First-principles data

[r2SCAN meta-GGA] alpha-quartz SiO2 (P3221, no. 154), C–vacancy complex (C_Si–V_Si), charge 0, C1 symmetry, atom: the defect's O, with 2 O as neighbours (remark: may depend on the cell's size and k-points): single-atom spring constant k_max along the stiffest direction with all other atoms clamped = 28.0 eV/Å², self-force constant along the middle principal axis with the rest of the lattice frozen = 16.8 eV/Å², on-site IFC (softest axis, other atoms fixed) = 5.68 eV/Å²
[r2SCAN meta-GGA] 4H-SiC (P63mc, no. 186), P–C complex (P_Si–C_i), 4H polytype, charge -1, C1 but nearly Cs symmetry, atom: the defect's C, with 1 C, 1 P and 3 Si as neighbours: single-atom spring constant k_max along the stiffest direction with all other atoms clamped = 64.8 eV/Å², self-force constant along the middle principal axis with the rest of the lattice frozen = 29.9 eV/Å², on-site IFC (softest axis, other atoms fixed) = 4.75 eV/Å²
[r2SCAN meta-GGA] diamond cubic Si, B–In complex (B_Si–In_Si), charge -1, C3v symmetry, atom: the defect's B, with 3 Si and 1 In as neighbours: single-atom spring constant k_max along the stiffest direction with all other atoms clamped = 14.8 eV/Å², self-force constant along the middle principal axis with the rest of the lattice frozen = 14.4 eV/Å², on-site IFC (softest axis, other atoms fixed) = 7.31 eV/Å²
[r2SCAN meta-GGA] InGaZnO4 (P2/m, no. 10), N–N complex (N_O–N_O), Ga and Zn ordered in rows, charge +2, C1 symmetry, atom: the other of the defect's two N, with 1 N, 1 Ga and 2 Zn as neighbours (remark: the ground state's spin is unsure): single-atom spring constant k_max along the stiffest direction with all other atoms clamped = 48.8 eV/Å², self-force constant along the middle principal axis with the rest of the lattice frozen = 10.6 eV/Å², on-site IFC (softest axis, other atoms fixed) = 8.15 eV/Å²
[r2SCAN meta-GGA] beta-Si3N4, C–O complex (C_N–O_N), charge 0, Cs symmetry, atom: the defect's O, with 3 Si as neighbours: single-atom spring constant k_max along the stiffest direction with all other atoms clamped = 26.0 eV/Å², self-force constant along the middle principal axis with the rest of the lattice frozen = 18.6 eV/Å², on-site IFC (softest axis, other atoms fixed) = 9.67 eV/Å²
[r2SCAN meta-GGA] wurtzite GaN, B dopant on a Ga site (B_Ga), charge 0, C3v symmetry, atom: the defect's B, with 4 N as neighbours: single-atom spring constant k_max along the stiffest direction with all other atoms clamped = 16.0 eV/Å², self-force constant along the middle principal axis with the rest of the lattice frozen = 15.4 eV/Å², on-site IFC (softest axis, other atoms fixed) = 15.1 eV/Å²
[r2SCAN meta-GGA] monoclinic Ga2O3, Be–H complex (Be_Ga–H_i), charge 0, at a 4-fold site of Ga, Cs symmetry, atom: the defect's H, with 1 O as neighbours: single-atom spring constant k_max along the stiffest direction with all other atoms clamped = 47.1 eV/Å², self-force constant along the middle principal axis with the rest of the lattice frozen = 3.00 eV/Å², on-site IFC (softest axis, other atoms fixed) = 1.37 eV/Å², ΔZPE (H − D, harmonic approximation) = 89 meV
[r2SCAN meta-GGA] C (Fd-3m), interstitial N, charge +1, C2 but nearly C2v symmetry, atom: the defect's N, with 3 C as neighbours: single-atom spring constant k_max along the stiffest direction with all other atoms clamped = 108.4 eV/Å², self-force constant along the middle principal axis with the rest of the lattice frozen = 62.8 eV/Å², on-site IFC (softest axis, other atoms fixed) = 10.9 eV/Å²